DFT results

According to r2SCAN + SOC, orthorhombic SiP has an intrinsic conductivity normalised by the relaxation time τ at 900 K of 0.0019 ×10¹⁸ per Ω m s. At the HSE06 + SOC level, Bi4O4Se3 (Amm2) shows a conductivity-to-relaxation-time ratio (undoped, a direction, 600 K) of 0.0055 ×10¹⁸ per Ω m s, a conductivity-to-relaxation-time ratio (undoped, a direction, 900 K) of 0.090 ×10¹⁸ per Ω m s, an intrinsic b-axis conductivity per unit relaxation time (σ_b/τ) at T = 600 K of 0.012 ×10¹⁸ per Ω m s, an intrinsic b-axis conductivity per unit relaxation time (σ_b/τ) at T = 900 K of 0.21 ×10¹⁸ per Ω m s, a ratio of c-axis electrical conductivity to relaxation time at 600 K without doping of 0.0026 ×10¹⁸ per Ω m s and a ratio of c-axis electrical conductivity to relaxation time at 900 K without doping of 0.037 ×10¹⁸ per Ω m s. At the r2SCAN + SOC level, ZnGa2Te2S2 (P1) shows an undoped electrical conductivity over relaxation time along the best-conducting direction at 900 K of 0.00014 ×10¹⁸ per Ω m s, a σ_2/τ (undoped, 900 K) of 6.4e-05 ×10¹⁸ per Ω m s and an electrical conductivity divided by relaxation time (undoped, third-best conducting axis, 900 K) of 4.4e-05 ×10¹⁸ per Ω m s. At the HSE06 + SOC level, HgCdS2 (Pna21) shows an intrinsic conductivity normalised by the relaxation time τ at 900 K of 0.0018 ×10¹⁸ per Ω m s. At the r2SCAN + SOC level, Ag4Bi3InS8 (R-3m) (remark: The undoped crystal's own electrons and holes change the coefficient by 10 μV/K or more up to 10²⁰ per cm³ at 300 K, up to 10²¹ at 600 K and up to 10²¹ at 900 K, and the second set's often at heavier doping and lower temperature too. Those values hang on the overlap, and on giving electrons and holes the same relaxation time. r2SCAN can close a real gap. HSE06 gives these bands a gap of 0.06 eV) shows a conductivity-to-relaxation-time ratio (undoped, a direction, 300 K) of 14 ×10¹⁸ per Ω m s, a conductivity-to-relaxation-time ratio (undoped, a direction, 600 K) of 16 ×10¹⁸ per Ω m s, a conductivity-to-relaxation-time ratio (undoped, a direction, 900 K) of 20 ×10¹⁸ per Ω m s, a ratio of c-axis electrical conductivity to relaxation time at 300 K without doping of 11 ×10¹⁸ per Ω m s, a ratio of c-axis electrical conductivity to relaxation time at 600 K without doping of 13 ×10¹⁸ per Ω m s and a ratio of c-axis electrical conductivity to relaxation time at 900 K without doping of 17 ×10¹⁸ per Ω m s. At the r2SCAN + SOC level, In2Te2S (I41md) shows an intrinsic conductivity normalised by the relaxation time τ at 900 K of 0.0012 ×10¹⁸ per Ω m s. According to r2SCAN + SOC, Hg2GeO4 (Fddd) (remark: The undoped crystal's own electrons and holes change the coefficient by 10 μV/K or more up to 10¹⁸ per cm³ at 900 K, and the second set's often at heavier doping and lower temperature too. Those values hang on the gap, and on giving electrons and holes the same relaxation time. r2SCAN usually makes a gap too narrow. HSE06 gives these bands a gap of 2.47 eV) has a conductivity-to-relaxation-time ratio (undoped, a direction, 900 K) of 0.00093 ×10¹⁸ per Ω m s, an intrinsic b-axis conductivity per unit relaxation time (σ_b/τ) at T = 900 K of 0.00074 ×10¹⁸ per Ω m s and a ratio of c-axis electrical conductivity to relaxation time at 900 K without doping of 0.0019 ×10¹⁸ per Ω m s. According to HSE06 + SOC, ZrRhBi (F-43m) has an intrinsic conductivity normalised by the relaxation time τ at 600 K of 7.1e-05 ×10¹⁸ per Ω m s and an intrinsic conductivity normalised by the relaxation time τ at 900 K of 0.0073 ×10¹⁸ per Ω m s.